First-principles data

Q: What does DFT (PBEsol) give for orthorhombic Al5Ag (space group Pmmm) (remark: without LO-TO splitting)?
A: The highest-frequency Γ mode without LO–TO splitting is 315 cm-1.

Task: estimate the DFT (PBEsol) result for rhombohedral SnNa2TeO6 (space group R3) (-2% uniaxial deformation along [0001]) (remark: without LO-TO splitting).
Answer: highest-frequency Γ mode without LO–TO splitting 654 cm-1

Task: estimate the DFT (PBEsol) result for tetragonal InKCl4 (space group I-4) (remark: without LO-TO splitting).
Answer: highest-frequency Γ mode without LO–TO splitting 317 cm-1

Q: What does PET-OMat-S (machine-learned potential) give for TiRhAl2 (space group P4mm) (remark: without LO-TO splitting)?
A: The highest-frequency Γ mode without LO–TO splitting is 337 cm-1.

Q: What does DFT (r2SCAN) give for tetragonal MnBaSb (space group P4/nmm) (remark: not the ground state; without LO-TO splitting)?
A: The highest-frequency Γ mode without LO–TO splitting is 159 cm-1.

Q: What does hybrid DFT (HSE06) give for tetragonal MgCsRbBrCl3 (space group I4mm) (under biaxial strain of +3% in the (001) plane) (remark: without LO-TO splitting)?
A: The highest-frequency Γ mode without LO–TO splitting is 287 cm-1.

Task: estimate the hybrid DFT (HSE06) result for tetragonal ordered KLiSe0.5Te0.5 (space group P4mm) (-2.4% uniaxial deformation along [110]) (remark: without LO-TO splitting).
Answer: highest-frequency Γ mode without LO–TO splitting 356 cm-1

Task: estimate the DFT (PBEsol) result for RbCrF6 (space group R-3) (remark: without LO-TO splitting).
Answer: highest-frequency Γ mode without LO–TO splitting 653 cm-1

Q: What does DFT (r2SCAN) give for tetragonal AgCs3Br2 (space group I4/mmm) (remark: without LO-TO splitting)?
A: The highest-frequency Γ mode without LO–TO splitting is 72 cm-1.

Task: estimate the DFT (r2SCAN) result for Sr2Cu2HfSe5 (space group C2/m) (remark: without LO-TO splitting).
Answer: highest-frequency Γ mode without LO–TO splitting 210 cm-1

Q: What does rev-vdW-DF2 give for tetragonal RhTa4 (space group I4/m) (remark: without LO-TO splitting)?
A: The highest-frequency Γ mode without LO–TO splitting is 189 cm-1.

Q: What does Stillinger-Weber (force field) give for Cd3Zn2Se4Te (space group Cm) (at 4 GPa) (remark: without LO-TO splitting)?
A: The highest-frequency Γ mode without LO–TO splitting is 326 cm-1.

Q: What does optPBE-vdW give for MgCdSTe (space group P3m1) (+1% uniaxial strain along [0001], other dimensions held) (remark: without LO-TO splitting)?
A: The highest-frequency Γ mode without LO–TO splitting is 329 cm-1.

Task: estimate the DFT (PBEsol) result for rhombohedral BiAl4AsSb2 (space group R3m) (remark: without LO-TO splitting).
Answer: highest-frequency Γ mode without LO–TO splitting 348 cm-1

Q: What does DFT (PBEsol) give for tetragonal Co3MoTi4 (space group P4/mmm) (remark: without LO-TO splitting)?
A: The highest-frequency Γ mode without LO–TO splitting is 336 cm-1.

Task: estimate the DFT (PBEsol) result for hexagonal BiAgCu (space group P6_3mc) (same cell size and shape as CuInBi) (remark: without LO-TO splitting).
Answer: highest-frequency Γ mode without LO–TO splitting 171 cm-1

Task: estimate the GFN1-xTB (tight binding) result for rhombohedral ordered Ga0.75Al0.25P0.25As0.75 (space group R3m) (remark: without LO-TO splitting).
Answer: highest-frequency Γ mode without LO–TO splitting 341 cm-1

Task: estimate the DFT (r2SCAN) result for tetragonal B3N2P (space group I-4m2) (under biaxial strain of +1.5% in the (110) plane) (remark: without LO-TO splitting).
Answer: highest-frequency Γ mode without LO–TO splitting 1027 cm-1

Task: estimate the PET-OMAD-S (machine-learned potential) result for CMo2 (space group P-3m1) (remark: without LO-TO splitting).
Answer: highest-frequency Γ mode without LO–TO splitting 636 cm-1

Task: estimate the hybrid DFT (HSE06) result for A15 V3Pt (space group Pm-3n) (remark: without LO-TO splitting).
Answer: highest-frequency Γ mode without LO–TO splitting 278 cm-1

Q: What does PET-OMat-S (machine-learned potential) give for tetragonal AlZrSe (space group P4/nmm) (remark: without LO-TO splitting)?
A: The highest-frequency Γ mode without LO–TO splitting is 365 cm-1.

Task: estimate the PET-OMat-S (machine-learned potential) result for Pd2In3 (space group P-3m1) (+2% uniaxial strain along [11-20], other dimensions held) (remark: without LO-TO splitting).
Answer: highest-frequency Γ mode without LO–TO splitting 167 cm-1

Q: What does DFT (LDA) give for monoclinic PoSe2 (space group C2/m) (remark: doubtful: it relaxed to a cell whose proportions differ from the given one's by over 8%; without LO-TO splitting)?
A: The highest-frequency Γ mode without LO–TO splitting is 156 cm-1.

Q: What does DFT (PBEsol) give for tetragonal Al2Ga2In3Sb7 (space group I-4m2) (remark: without LO-TO splitting)?
A: The highest-frequency Γ mode without LO–TO splitting is 316 cm-1.